Simulation summary

Task: estimate the r2SCAN meta-GGA result for Zr5Al2C3 (space group R-3m) (remark: doubtful).
Answer: density of states N(E) averaged over approximately E_F ± 0.2 eV 0.255 states/eV per atom

Task: estimate the GGA-PBEsol result for Fe₂MnScC (space group P4/mmm, #123) (remark: doubtful; without LO-TO splitting).
Answer: highest-frequency Γ mode without LO–TO splitting 686 cm-1

Task: estimate the PBEsol+DMFT result for Mn14VCo (space group P4/mmm).
Answer: maximum long-time d-shell magnetic moment in the paramagnetic phase 0.658 μ_B, highest instantaneous on-site magnetic moment of the d electrons 2.130 μ_B and mass enhancement m*/m 1.693

Q: What does revTPSS give for sulvanite-type TaCu₃S₄?
A: The electron effective mass is 1.28 m0.